Computed values

Crystal  Case  Method  Remark  Result
Ru substituting for Al at the coincidence interface of Al-terminated θ-CuAl2(001) with O-terminated α-quartz SiO2(0001)  substituting for Al 3.4 Å from the interface plane, one solute atom per 1.08 nm², matched at 3:5 surface cells, rotated by 15°, SiO2 strained by 3.5% and -0.4%  r2SCAN  not checked against measurements; an idealized interface, with no sites tried inside the SiO2; the partner has distorted; a lower, rearranged form isn't counted; may depend strongly on the coverage  segregation energy E$_{seg}$ (zero: solute substituting in bulk CuAl$_{2}$, negative: bound) -0.29 eV
Ru substituting for Al at the coincidence interface of Al-terminated θ-CuAl2(001) with Ti(0001)  interfacial solute density of one atom per 1.08 nm², 3:15 surface cells in coincidence at 15°, titanium layer strained by 0.1% and -3.6%  PBEsol  not checked against measurements; an idealized interface, with no sites tried inside the Ti; the partner has distorted; the interface was relaxed in a higher electronic state  E$_{seg}$,min (from a substitutional site in bulk CuAl$_{2}$, negative if bound) -1.06 eV
Si in place of Cu at the metastable CSL interface of Al-terminated θ-CuAl$_{2}$ (001) and N-terminated TaN (0001) in the WC structure type  Cu-site substitutional solute 2.7 Å off the interface plane, 1 solute per 1.08 nm², 3:15 surface-cell ratio, 15° in-plane rotation, TaN under 0.1% and -3.7% strain  r2SCAN  not checked against measurements; an idealized interface, with no sites tried inside the TaN; the clean interface may be only metastable; a lower structure may exist  segregation energy E$_{seg}$ (zero: solute substituting in bulk CuAl$_{2}$, negative: bound) -0.47 eV
Ge-for-Al substitution at the Σ5 (310)[001] STGB of θ-CuAl$_{2}$  Al substitutional site, 3.5 Å off the boundary plane, 1 solute/0.91 nm²  r2SCAN  not checked against measurements  segregation energy E$_{seg}$ (zero: solute substituting in bulk CuAl$_{2}$, negative: bound) -0.02 eV